Computed values

Task: estimate the PBE result for Rb2Mn3S4 [Ibam].
Answer: density ρ 3.54 g/cm^3, E_hull (compound itself excluded from the hull) -90 meV per atom and cohesive energy 3.77 eV atom⁻¹
Experimentally, it has a density of 3.42 g/cm³ (orthorhombic, Cs2Mn3S4 type, single crystal, X-ray).